Calculated properties

Q: What does RPA@r2SCAN give for CaMnO2 (P4/mmm) (remark: not the ground state)?
A: The formation energy is -2.45 eV per atom.

Task: estimate the PBEsol result for Y2Ge2O7 (C2/c).
Answer: formation energy -2.69 eV per atom

Q: What does PBEsol give for Au5Ga3 (P4/mmm)?
A: The formation energy is -0.14 eV per atom.

Task: estimate the r2SCAN result for Ag5Al4 (I4/mmm).
Answer: formation energy 0.00 eV per atom

Q: What does SevenNet-l3i5 (machine-learned potential) give for SrAsF (Cmcm) (remark: doubtful: it relaxed to a cell whose proportions differ from the given one's by over 8%)?
A: The formation energy is -2.30 eV per atom.

Task: estimate the PET-MAD-S 1.6 (machine-learned potential) result for AlBNSb (P3m1).
Answer: formation energy -0.09 eV per atom

Task: estimate the LDA result for MnFeSi2 (P4/mmm) (remark: doubtful: it includes the strain energy of another functional's geometry).
Answer: formation energy -0.57 eV per atom

Task: estimate the r2SCAN result for Cs2RbAsF6 (Fm-3m).
Answer: formation energy -2.70 eV per atom

Task: estimate the PET-OMat-S (machine-learned potential) result for MgSnS2 (Pmmm).
Answer: formation energy -0.86 eV per atom

Q: What does r2SCAN+rVV10 give for B2Se3 (P3_121)?
A: The formation energy is -0.03 eV per atom.

Task: estimate the LDA result for KCdPS4 (I-4) (remark: doubtful: it includes the strain energy of another functional's geometry).
Answer: formation energy -0.64 eV per atom

Task: estimate the AM05 result for NiSi2P3 (Cm) (remark: doubtful: it includes the strain energy of another functional's geometry).
Answer: formation energy -0.23 eV per atom